DFT results

PBEsol predicts that Ca1 Ni5 (P6/mmm) has a computed band-gap energy of 0.00 eV. PBEsol predicts that Ba1 Ca1 O6 Ti2 (P4/mmm) ([001] axis strained uniaxially by +2%) (remark: doubtful) has a hole effective mass (harmonic mean over directions) of 1.177 m_0. PBE predicts that Al2 In1 N4 Sc1 (Pm) (+3.6% [010] uniaxial strain, lateral dimensions fixed) has a me* of 0.24 m_0. LAK predicts that TaWMoRu (F-43m) has a DOS within ~0.2 eV of EF of 0.615 states/eV per atom and a mean Fermi velocity ⟨vF⟩ of 4.316 10⁵ m/s. r2SCAN gives Cu3 In1 O2 (R-3m) (biaxially strained by +1.2% in the (0001) plane) a DOS within ~0.2 eV of EF of 0.047 states/eV per atom, a strain energy per atom of 0.653 meV atom⁻¹ and a mean biaxial stress (tension positive) of 0.588 GPa. PBEsol predicts that Mg1 O2 Zn1 (P3m1) has a frequency of the lowest Γ-point optical mode (negative values denote imaginary frequencies) of 130.5 cm^-1. PBEsol predicts that β-Ti3Au (biaxially strained by +0.8% in the (001) plane) (remark: without LO-TO splitting) has an ω_max(Γ) of 315 cm^-1. PET-OMat-S+D3(BJ) (machine-learned potential) predicts that Br2 Ge1 P2 Zn2 (C2) has a VRH shear modulus G of 18.03 GPa, a Hill Young's modulus EH of 44.81 GPa, a Hill-averaged Poisson ratio of 0.243, a longitudinal acoustic velocity (polycrystalline average) of 3.529 km s⁻¹, a S-wave velocity of the polycrystalline material of 2.056 km s⁻¹ and a θD^el of 236.6 K. PET-OMAD-S (machine-learned potential) gives Ag6 Au1 In1 (P4/mmm) a frequency of the lowest Γ-point optical mode (negative values denote imaginary frequencies) of 69.51 cm^-1. PET-OMat-S (machine-learned potential) gives La3 N3 O4 Ta2 (I-4m2) ([110] axis strained uniaxially by -2.25%) a volume per atom of 14.3 Å3/atom. PBEsol gives a free-standing 2D crystal of Mg1 O4 Sn3 (biaxially strained in plane by +0.75%) a strain energy per atom of 0.908 meV atom⁻¹ and an average in-plane stress (tensile positive) of 0.606 N/m. PBE predicts that hafnium(IV) oxide (P42/nmc) (biaxially strained by +1.5% in the (001) plane) (remark: without LO-TO splitting) has an ω_max(Γ) of 628 cm^-1. As measured, unstrained HfO2 (monoclinic, P21/c) has a highest zone-centre phonon of 774 cm⁻¹ (highest Raman-active mode, Raman spectroscopy). PBE gives Ba2ZrSnO6 (P4/mmm) a me* of 0.30 m_0. MACE-MPA-0 (machine-learned potential) predicts that Ga1 In1 P2 (P3m1) (biaxially strained by +1.6% in the (0001) plane) has a volume per atom of 24.4 Å3/atom. PBEsol predicts that As1 Cl1 La1 Rb1 (R3m) (biaxially strained by +1% in the (0001) plane) has a length of lattice vector a of 4.476 Å, a cell length c of 22.92 Å, a crystal density of 4.194 g/cm^3, an average nearest-neighbour interatomic distance of 3.094 Å, a shortest bond length from As to its first coordination sphere of 2.900 Å and a maximum distance from As to its first-shell neighbors of 2.900 Å. PBEsol gives iron platinum (P-6m2) (pressurized to 8 GPa) a magnetization M of 1.52 μB per atom. Experiment gives FePt (L1_0, P4/mmm) at ambient pressure a saturation moment per atom of 1.7 μB (approximate value, magnetometry).